Simulation summary

Q: What does r2SCAN give for BaCaAg2 intermetallic (space group #123)?
A: The absorption of a small sphere in water (400 to 700 nm) is 25 μm²/μm³ and the absorption of a small sphere in water (700 to 1350 nm) is 13 μm²/μm³.

Task: estimate the HSE06 result for the potassium sodium lanthanum bromide K2NaLaBr6 (space group #14).
Answer: computed band gap 5.77 eV

Task: estimate the r2SCAN result for FeRh5Pd2 (space group I4/mmm).
Answer: formation energy -0.02 eV/atom

Q: What does r2SCAN shifted to the HSE06 gap give for Mo2CuSbO8 (space group #15)?
A: The refractive index at 589 nm (at 24° from c) is 2.21, the refractive index at 589 nm (along b) is 2.88 and the refractive index at 589 nm (at 34° from a) is 3.40.

Task: estimate the r2SCAN+rVV10 result for the rubidium silver arsenide Rb5AgAs2 (space group #194) (remark: elastically unstable).
Answer: density 3.74 g/cm³

Q: What does r2SCAN give for Au2GaSn8 intermetallic (space group #12)?
A: The resistivity times mean free path along worst axis is 18.4 ×10⁻¹⁶ Ω m².

Q: What does r2SCAN give for Ru2CaCP (space group #63)?
A: The mean Bader charge (Ca) is 1.43 e, the mean Bader charge (Ru) is 0.07 e, the mean Bader charge (C) is -0.99 e and the mean Bader charge (P) is -0.58 e.

Q: What does r2SCAN give for Cs4Mg3F10 (space group Cmce)?
A: The electron mass (along c) is 0.46 m_e, the electron mass (along a) is 0.52 m_e and the electron mass (along b) is 0.53 m_e.